Computed values

According to r2SCAN, Na9Pb4 (space group Cmcm, orthorhombic) has a calculated band gap Eg of 0.0 eV.